bare W(110), dichlorobis(cyclopentadienyl)hafnium adsorbed, 1.13 nm² cell, gas at 10 Pa; transition-state theory on rev-vdW-DF2//r2SCAN+rVV10 (remark: this method missed its lab check on desorption; the adsorbed molecule has a nearly broken bond); log10 θeq of the intact molecule at 250 °C, neglecting reactions: 0.0
gas-phase oxidative addition Ir(MeCp) + SiH4 → IrH(MeCp)(SiH3); ωB97X-D3(BJ); internuclear distance R(Si-H) of the ruptured bond in the reaction product: 2.59 Å; product Mayer bond order for the broken silicon–hydrogen bond: 0.06; length of the newly formed Ir–Si bond in the product: 2.34 Å; Ir–Si Mayer bond order in the product (new bond): 1.02; length of the newly formed Ir–H bond in the product: 1.61 Å; Ir–H Mayer bond order in the product (new bond): 0.88
Si (silicon) (Fd-3m, cubic), cleavage along a (111) plane doped with Ti at Si sites, Ti at the cleaved surface after relaxation, Ti areal density 1.95 nm⁻², i.e. 1 per 4 in-plane primitive cells, uncharged cell, interlayer spacing 2.36 Å at the cut; r2SCAN; q_Bader(Ti): 1.21 e; d_min(Ti-Si): 2.357 Å; signed perpendicular distance Δz of Ti above the outermost atom of the host: -1.32 Å
electron attachment to an isolated Ga(GeH3)Cl2 molecule with dissociation into neutral GaCl2 and the GeH3⁻ anion; PBE0-D3(BJ)//ωB97X-D3(BJ) (remark: not checked against measurements); Eth (thermochemical, 0 K): 1.21 eV
Ta3N5 (tantalum(V) nitride) (Cmcm, orthorhombic), In_Ta center, site 8f (6 × N, mean bond length 2.09 Å); r2SCAN (remark: this charge state isn't settled); QTAIM charge of the In atom with the defect in the +4 charge state: 1.69 e; QTAIM charge of the In atom with the defect in the -2 charge state: 1.80 e
NH2/NH-terminated β-Si3N4(0001) (6.0 NH2 nm⁻², 6.0 NH nm⁻²), reaction N-ZrCl3* + NH3 → N-ZrCl2(NH2)* + HCl (co-reactant's ligand exchange; following N-H* + ZrCl4 → N-ZrCl3* + HCl; the grafted Zr is bonded to one N and three NH2 of the surface), surface cell area 1.50 nm²; rev-vdW-DF2//r2SCAN+rVV10 (remark: r2SCAN+rVV10 missed its lab check on barriers; the saddle may be that of another motion); barrier height referenced to the adsorbed state: 1.36 eV; apparent barrier referenced to separated reactants: 0.90 eV; reverse barrier height with respect to an intermediate: 1.12 eV; overall activation energy, largest rise from any state to a later one, with desorption included: 1.75 eV
a-InZnO (In:Zn = 5:1), In atom (bonded to 6 O; 3.93 Å from the defect) at interstitial H (charge +1; as a hydroxyl; nearest metals In at 2.6 Å, In at 2.7 Å, In at 2.7 Å, In at 2.8 Å and In at 3.0 Å); r2SCAN (remark: such values missed their lab check, which had only other elements; a learned potential made the glass); ¹¹⁵In quadrupolar coupling constant C_Q: 225 MHz; EFG asymmetry parameter η: 0.36
wurtzite AlN with Sr on 12.5% of the cation sites and Ge on 12.5% of the cation sites, stress-free, one quasi-random Al36Sr6Ge6N48 cell; LDA (remark: not checked against measurements); a: 3.192 Å; unit-cell dimension along the c axis: 5.113 Å
In2O3 with an amorphous structure, In atom (neighbours O at 2.03, 2.05, 2.15, 2.20 and 2.22 Å; nearest metal In at 3.12 Å; 2.31 Å from the defect) at an O vacancy (charge +2; the missing O was bonded to 4 In; nearest metals In at 1.9 Å, In at 2.3 Å, In at 2.6 Å, In at 2.8 Å and In at 3.0 Å); r2SCAN (remark: such values missed their lab check, which had only other elements; a learned potential made the glass); ¹¹⁵In quadrupolar coupling constant C_Q: 234 MHz; EFG asymmetry parameter η: 0.86
sinoite (disilicon dinitride oxide), N_O–O_N center, charge state -2, C1 symmetry; r2SCAN (remark: the structure may be metastable in r2SCAN); average O–Si bond length over 2 bonds to the defect O: 1.790 Å; net spin magnetic moment: 0 Bohr magnetons
RhCl(PF3) adsorbate on Si-terminated RhSi(011) with the MnP structure (lattice axes b < a < c); r2SCAN+rVV10//rev-vdW-DF2 (remark: the same calculation in rev-vdW-DF2 missed its lab check); ΔE_form, energy zero set by solid Rh and HCl, HF, PH3 and H2 gases: -4.19 eV
initially bare α-Al2O3(0001), after adsorbing 5.1 HCl per nm², removal of one surface atom as AlCl3(g), 1.37 nm² cell; HSE06//r2SCAN+rVV10 (remark: not checked against measurements; an upper bound); removal energy of the most easily removed site found, with surface species providing any ligands: 5.22 eV
SnO2 (P42/mnm) at a substitutional H doping level of 5.7×10²⁰/cm³ (1.04% of O positions), regularly spaced neutral dopants, constrained to the pristine r2SCAN cell, no SO coupling; TASK on r2SCAN geometries (remark: not checked against measurements); εF − εc: 0.731 eV
AlPt (P213, cubic), freestanding 0.49 nm (100) film, thickness 4 atomic layers, two mixed Al/Pt surfaces, each cut 0.92 Å above the underlying Al/Pt layer; RPBE on rescaled r2SCAN geometries (remark: not checked against measurements); formation energy per atom relative to the parent bulk crystal at 0 K: 0.460 eV atom⁻¹; excess energy normalized by the nominal surface area at 0 K: 1.21 J/m^2
gaseous SeMe(NCO), name: (isocyanato)(methyl)selenium; r2SCAN-D4//ωB97X-D3(BJ) (remark: not checked against measurements); IP_vert: 8.46 eV; adiabatic ionisation potential (AIP): 8.34 eV; EA_ad: 1.40 eV; vertical detachment energy of the anion: 2.93 eV
HCl-exposed hydroxylated m-HfO2(001) (starting surface 7.6 bridging OH/nm², HCl uptake 5.7 per nm²), removal of one surface atom as HfCl4(g), surface unit cell of 1.05 nm²; r2SCAN+rVV10 (remark: not checked against measurements; a rebuilt layer, which a real surface needn't reach; an upper bound); removal energy of the most easily removed site found, with surface species providing any ligands: 3.89 eV
trimethylsilylated α-cristobalite SiO2(101) (2.4 OSiMe3/nm², 2.4 OH/nm²), O atom (in C7H6O; bonded to C, and to Si of the surface) of reacted benzaldehyde (turned into C8H9O (with CH3 from the slab, on Si)), 0.61 nm⁻² coverage; HSE06 ΔSCF on r2SCAN+rVV10 geometries (remark: its lab check passed, but had no case like this; one of several forms of this termination; other products may be lower); O 1s BE (vs. E_vac of the adsorbate-free surface, one-point calibration to experiment): 536.51 eV; XPS chemical shift of O 1s from the substrate component: -0.72 eV
Cr_Zr in free-standing monolayer 1T-ZrS2; rev-vdW-DF2; q at EF = E_VBM + Eg/2: -1 e
gaseous (dimethylamino)silane (SiH3(NMe2)), Si atom (bonded to 3 H and N), gas phase, single molecule; r2SCAN on r2SCAN+rVV10 geometries; initial-state Bader charge of Si (no core hole): 2.73 e; q_Bader(Si) with the core hole (hole charge included): 2.15 e
asymmetric 40.5° grain boundary (5 -14 3)/(-5 -13 6) (Σ23) in fcc Rh; r2SCAN + Landauer transport (remark: this method missed its lab check); resistance-area product: 0.423 fΩ m²; average reflection probability R for electrons incident from the (5 -14 3) grain: 50.1 %; average reflection probability R for electrons incident from the (-5 -13 6) grain: 49.5 %; areal Landauer conductance: 1.178 ×10¹⁵ S/m²
gas-phase reaction ReI(CO)5 → Re(CO)5 + I; a collision-limit estimate on ωB97M-V//PBE0-D3(BJ) (remark: not checked against measurements); log10 of an upper bound on the high-pressure rate constant in s⁻¹ at 200 °C: -11.4; log10 of an upper bound on the high-pressure rate constant in s⁻¹ at 300 °C: -6.4; log10 of an upper bound on the high-pressure rate constant in s⁻¹ at 400 °C: -2.9
InBi (indium bismuthide) (P4/nmm, tetragonal), at the r2SCAN equilibrium geometry; HSE06 + Boltzmann transport with a constant mean free path (remark: the same calculation in r2SCAN missed its lab check; without dispersion, so weakly bound layers or chains may lie too far apart; the mean Hall coefficient's sign depends on the scattering that is assumed); ordinary Hall coefficient for B ∥ a and ωcτ ≪ 1 at 295 K (RH < 0 for electrons): 2.20 ×10⁻¹⁰ m³/C; low-field ordinary RH (295 K, H ∥ c): 11.0 ×10⁻¹⁰ m³/C; direction-averaged ordinary low-field Hall coefficient RH at 295 K (negative for electrons): 5.14 ×10⁻¹⁰ m³/C
polar Pca2₁ phase of ZrO2 with 6.25 cat.% La and 6.25 cat.% Nb, zero stress, single Zr28La2Nb2O64 SQS, homogeneous polarization switching via Pbcm, O ions crossing the cation planes; LDA (remark: the same calculation in r2SCAN+rVV10 missed its lab check; real films switch at far lower fields); forward intrinsic coercive field (maximum-slope estimate from the switching path): 14.2 MV/cm; Ec (intrinsic, max. path slope, backward): 13.9 MV/cm
gaseous Mo(CO)5(PH3)⁻, doublet, anion of: pentacarbonyl(phosphine)molybdenum; ωB97X-D3(BJ) (remark: the ion is at best metastable); highest Hirshfeld spin population among the CO ligands: 0.19; Hirshfeld spin population of the coordinated phosphine: 0.22
gas-phase dissociation InMe(PH3)⁻ → In(PH3) + CH3⁻; ωB97M-V//ωB97X-D3(BJ) (remark: not checked against measurements; more diffuse functions might bind the anion more); ΔE_diss(0 K): 2.30 eV
Au (Fm-3m); rev-vdW-DF2; E_coh per atom: 3.37 eV atom⁻¹ [measured: cohesive energy 368 kJ/mol, or 3.81 eV per atom (heat of sublimation)]
a-InGaZnO (In:Ga:Zn = 1:1:2), O atom (bonded to 1 In and 2 Ga at 1.87 to 2.09 Å), non-defective cell, melt-quench realization 3; r2SCAN (remark: such values missed their lab check; a learned potential made the glass); electric quadrupole coupling constant C_Q of the O-17 nucleus: 3.75 MHz; EFG asymmetry parameter η: 0.20
3C-SiC (F-43m), Hf on C's site, charge +2, Hf relaxed off the site, like an interstitial beside a vacancy, no free-carrier scattering, 1e20 defects/cm³; HSE06 (partly with r2SCAN force constants) + T-matrix and Boltzmann transport (remark: the same calculation in r2SCAN missed its lab check on dopants that give free carriers; from a small supercell, whose images affect the defect strongly); mode-averaged phonon scattering rate at 2 THz due solely to defect-induced mass disorder: 3.6 ns⁻¹; mode-averaged phonon scattering rate at 3 THz due solely to defect-induced mass disorder: 44 ns⁻¹; mode-averaged phonon scattering rate at 4 THz due solely to defect-induced mass disorder: 630 ns⁻¹; mode-averaged phonon scattering rate at 6 THz due solely to defect-induced mass disorder: 150 ns⁻¹; mode-averaged phonon scattering rate at 8 THz due solely to defect-induced mass disorder: 68 ns⁻¹; mode-averaged phonon scattering rate at 12 THz due solely to defect-induced mass disorder: 78 ns⁻¹
reaction cyclo[C(CH2CH3)CH2CH2CH2CH]* → cyclo[C(CH2CH3)CH2CH2CHCH]* + H* on Si-terminated NiSi2(111); RPBE//rev-vdW-DF2 (remark: the reactant is unbound in this method, so this means little); activation barrier relative to the adsorbed reactant: 0.89 eV
Si0.5Ge0.5(100)-2×1 with one H saturating the dangling bond of each dimer atom, etch step (*Si)SiF3 + HF(g) → *SiH + SiF4(g) (HF breaking the last Si-Si back bond; once the site has reacted with 2 HF), on the Si atom starting with three Si–F bonds (1.58, 1.59, 1.59 Å) and one Si–Si bond (2.33 Å), rupture of the 2.33 Å bond, 1.22 nm² per cell; HSE06-D3(BJ)//r2SCAN+rVV10 with a CCSD(T) cluster correction (remark: not checked against measurements; one random arrangement of the alloy); ΔE_ads prior to reaction (< 0 when bound): -0.21 eV
gaseous BCl3(NH3)⁺, doublet, cation of: amminetrichloroboron; ωB97X-D3(BJ); zero-point vibrational energy (ZPVE): 1.329 eV; smallest harmonic wavenumber: 179 1/cm; harmonic wavenumber of the highest-frequency mode: 3521 1/cm
clean Ir(111) surface, C atom (in C14H17Ru; bonded to H, 2 C and Ru; one of 4 alike) of reacted Ru(EtCp)2 (split into C14H17Ru (on Ir) and H (on Ir)), 0.98 nm⁻² coverage; PBEsol ΔSCF on r2SCAN+rVV10 geometries (remark: its lab check passed, but had no case like this; other products may be lower; a charge-transfer final state, so the main line may lie higher); EB(C 1s) (EF = 0, calibrated to one experimental line): 284.61 eV